DFT results

At the LDA on r2SCAN+rVV10 geometries level, a vacuum-separated HfO₂ (100) slab containing 6 cation layers and constructed from the monoclinic structure (space group P21/c) (with 2 HCl taken up on each face per 27 Å² cell) (remark: not checked against measurements) shows a surface energy (mean of both faces, relative to the crystal and free HCl at 0 K) of -0.42 J/m², an energy relative to the bulk monoclinic (P21/c) phase and free HCl at 0 K of -118.5 meV per cation and an energy change from the bare film (per HCl taken up, negative if favorable) of -2.083 eV.

According to PBEsol on r2SCAN+rVV10 geometries, a free-standing (110) slab of tetragonal (P42/nmc) Hf₀.₅Zr₀.₅O₂ with 6 cation layers (indexed on a 3.6 × 3.6 × 5.2 Å cell, Hf and Zr in alternate planes, with 1 × (O replaced by NH) on each face per 26 Å² cell) (remark: not checked against measurements; it may have no barrier to the lower form; only metastable) has a surface energy (mean of both faces, relative to the crystal and free NH3 and H2O at 0 K) of 2.38 J/m², an energy relative to the bulk monoclinic (P21/c) phase and free NH3 and H2O at 0 K of 754.6 meV per cation and an energy change from the bare film (per O replaced by NH, taking up NH3 and giving off H2O, negative if favorable) of 0.839 eV.

At the LDA on r2SCAN+rVV10 geometries level, a free-standing (100) film of 8 cation layers cut from polar orthorhombic (Pca21) ZrO2 (polar axis c, with 2 H2O taken up on each face per 26 Å² cell) (remark: the same calculation in r2SCAN+rVV10 missed its lab check) shows a surface energy (mean of both faces, relative to the crystal and free H2O at 0 K) of -0.48 J/m² and an energy change from the bare film (per H2O taken up, negative if favorable) of -1.786 eV.

At the r2SCAN on r2SCAN+rVV10 geometries level, a free-standing (11-20) film of 6 cation layers cut from α (corundum, R-3c) Al2O3 (indexed on a 4.8 × 4.8 × 13.0 Å cell, with 2 HF taken up on each face per 36 Å² cell) (remark: not checked against measurements) shows a surface energy (mean of both faces, relative to the crystal and free HF at 0 K) of -0.07 J/m², an energy relative to the bulk α (corundum, R-3c) phase and free HF at 0 K of -13.2 meV per cation and an energy change from the bare film (per HF taken up, negative if favorable) of -2.620 eV.

According to RPBE//rev-vdW-DF2, the (0 0 1) facet of orthorhombic PtSi (platinum silicide) (Pnma) (outer planes as cut: Si/Pt/Pt/Si at depths of 0.0/0.7/1.3/2.0 Å, axes: 5.7 × 3.6 × 6.0 Å) (remark: not checked against measurements) has a surface energy of 1.26 J/m².